{"formula": "a-SiO2 surface at a coverage of 4.1 OH/nm²", "case": "band of the Si-O stretch of OH bonded to Si (mixed with the motion of the slab's own bonds; the lower in wavenumber of 2 such; one mode per cell) at the reacting site after the step O-H* + SiMe3(NMe2) → O-SiMe2(NMe2)* + CH4, cell covering 1.5 square nanometres", "xc": "PBEsol", "remark": "such values missed their lab check in r2SCAN+rVV10; one small patch, and a learned potential made the glass; the product may have lower forms", "harmonic wavenumber [cm-1]": 925}
{"formula": "bare Mo(110)", "case": "Si atom (bonded to 3 C and Cl) of intact adsorbed SiMe3Cl, coverage 0.89 per nm²", "xc": "RPBE ΔSCF on r2SCAN+rVV10 geometries", "remark": "not checked against measurements; at best metastable, as a reacted form is lower", "core-level Si 2p3/2 binding-energy shift (relative to Si bonded to 3 C and Cl in gaseous SiMe3Cl, after adding the adsorbate-free surface's work function) [eV]": -0.91}
{"formula": "the hcp Ru(0001) / 6 atomic planes of O-terminated rutile RuO2(100) / hcp Ru(0001) junction", "case": "listed from the bottom up, matched at 12:5:12 surface cells, strained by up to 3%, close-packed rows parallel", "xc": "PBEsol", "remark": "the same calculation in r2SCAN missed its lab check; an idealized interface; a layer is distorted or partly rebuilt", "work of adhesion (between the RuO2 and the upper Ru) [J/m²]": 2.52}
{"formula": "amorphous oxide of Ga and Zn in the atomic ratio 5:1", "case": "12 Zn atoms, quenched sample no. 1, free of defects", "xc": "r2SCAN with semicore states", "remark": "such values missed their lab check; a learned potential made the glass", "mean size of the quadrupole coupling C_Q of ⁶⁷Zn (over all) [MHz]": 22.2, "mean size of the quadrupole coupling C_Q of ⁶⁷Zn (over the 7 bonded to 4 O) [MHz]": 24.5, "mean size of the quadrupole coupling C_Q of ⁶⁷Zn (over the 5 bonded to 5 O) [MHz]": 18.9}
{"formula": "ε-hafnium dihydride", "sg": "I4/mmm", "xc": "rev-vdW-DF2", "remark": "not checked against measurements", "harmonic enthalpy of formation at 298 K (from solid Hf and H2 gas at 1 bar) [eV/atom]": -0.468}
{"formula": "amorphous oxide of Ga and Zn in the atomic ratio 1:2", "case": "O atom (bonded to 2 Ga and 1 Zn; 2.71 Å from the defect) at interstitial H (charge -1; as a hydroxyl; nearest metals Ga at 2.4 Å, Zn at 2.5 Å, Zn at 2.5 Å, Zn at 2.6 Å and Zn at 3.0 Å)", "xc": "HSE06 on r2SCAN geometries", "remark": "such values missed their lab check; a learned potential made the glass; it may ionize in a larger cell; metals trap two of the electrons, and in HSE06 such forms are almost never as stable as charge +1", "quadrupole coupling C_Q of ¹⁷O [MHz]": 5.27}
{"formula": "gaseous Si(NHtBu)2", "case": "name: bis(tert-butylamido)silicon", "xc": "B2GP-PLYP-D3(BJ)//ωB97X-D3(BJ)", "remark": "not checked against measurements", "vertical ionization energy [eV]": 7.93, "adiabatic ionization energy [eV]": 7.29}
{"formula": "gaseous ZnMe(NMe2)⁻", "case": "doublet, anion of: (dimethylamido)(methyl)zinc", "xc": "ωB97X-D3(BJ)", "remark": "the ion is at best metastable", "zero-point energy [eV]": 3.106}
{"formula": "bare a-InGaZnO4", "case": "N atom (in C2H6N; bonded to 2 C, and to Ga of the surface) of reacted ZrCp(NMe2)3 (split into C9H17N2Zr (on O and Zn) and C2H6N (on Ga)), coverage = 0.86/nm2", "xc": "PBEsol ΔSCF on r2SCAN+rVV10 geometries", "remark": "its lab check passed, but had no case like this; one small patch, and a learned potential made the glass; other products may be lower", "core-level N 1s binding energy (from the vacuum level of the adsorbate-free surface, calibrated to one measured line) [eV]": 403.88}
{"formula": "hydroxylated monoclinic ZrO2(-111), with 4.5 bridging OH per nm², carrying the product of MoCl5 → MoCl4* + Cl*", "case": "H2 adsorbed, cell footprint 1.33 nm²", "xc": "transition-state theory on r2SCAN+rVV10", "remark": "not checked against measurements; the precursor's own reaction is doubtful; the reference surface relaxed to a lower form", "log10 of the rate constant of molecular desorption in s⁻¹ (450 °C)": 13.2}
{"formula": "sinoite (disilicon dinitride oxide)", "case": "defect pair of an O monovacancy and a N-on-O antisite, charge state -1", "xc": "r²SCAN", "remark": "such values missed their lab check", "initial-state O 1s binding-energy shift from the perfect crystal (one atom 3.9 Å from the defect's centre) [eV]": -0.65}
{"formula": "gaseous ZrF2(NMe2)", "case": "name: (dimethylamido)difluorozirconium", "xc": "binary-encounter-Bethe (BEB) theory on Hartree-Fock orbitals with an ωB97M-V threshold", "remark": "not checked against measurements; Hartree-Fock's electronic state may differ from DFT's", "electron-impact ionization rate coefficient (Maxwellian electrons, kT = 2 eV) [m³/s]": 7.1e-16, "electron-impact ionization rate coefficient (Maxwellian electrons, kT = 3 eV) [m³/s]": 3.6e-15, "electron-impact ionization rate coefficient (Maxwellian electrons, kT = 5 eV) [m³/s]": 1.8e-14, "electron-impact ionization rate coefficient (Maxwellian electrons, kT = 10 eV) [m³/s]": 8.6e-14}
{"formula": "Nb_W defect in a free-standing WSi2N4 monolayer", "xc": "r2SCAN+rVV10", "most stable charge with Fermi level in mid gap [e]": -1}
{"formula": "an O vacancy with added H near the interface of amorphous HfO2 on amorphous In3GaZn2O8", "case": "2.0 Å into the amorphous HfO2 from interface 1", "xc": "r²SCAN", "remark": "one site in one model; a lower structure may be missing; the passivant doesn't stay bonded at the defect; its depth differs with its charge; not checked against measurements", "binding energy (positive if bound) relative to a free H atom (Fermi level at the VBM of amorphous In3GaZn2O8) [eV]": 3.96, "binding energy (positive if bound) relative to a free H atom (Fermi level at mid-gap of amorphous In3GaZn2O8) [eV]": 3.37, "binding energy (positive if bound) relative to a free H atom (Fermi level at the CBM of amorphous In3GaZn2O8) [eV]": 2.78}
{"formula": "pyridine adsorbed on Ru(0001), with a quarter layer of O in hcp hollows (2×2)", "case": "molecular adsorbate, areal density 0.99 nm⁻²", "xc": "vdW-DF2", "remark": "not checked against measurements", "adsorption energy (negative if bound) [eV]": -1.12}
{"formula": "Ga2O3 in the amorphous phase", "case": "O atom (bonded to 3 Ga at 1.86 to 2.02 Å), quenched sample no. 1, free of defects", "xc": "HSE06 on r2SCAN geometries", "remark": "such values missed their lab check; a learned potential made the glass", "quadrupole coupling C_Q of ¹⁷O [MHz]": 4.40}